Q: What does mBEEF give for a Sb substitutional on Sn in Al₂SnWO₈ in Cm, no. 8 (1-in-4 replacement) (remark: doubtful: it includes the strain energy of another functional's geometry)?
A: The substitution energy is 0.94 eV.

Task: estimate the hybrid DFT (HSE06) result for a Sn substitutional on Bi in Pt₉In₂Bi in P4/mmm, no. 123 (1-in-4 replacement).
Answer: substitution energy -1.37 eV

Task: estimate the PET-MAD-S 1.6 (machine-learned potential) result for a Ga substitutional on Zn (site 5 of 5) in CdZn₅Se₄Te₂ in Cm, no. 8 (1-in-15 replacement).
Answer: substitution energy 0.66 eV

Task: estimate the DFT-PBEsol result for a Pt substitutional on Nb in delta′-niobium(III) nitride in P6₃/mmc, no. 194 (1-in-18 replacement).
Answer: substitution energy 5.23 eV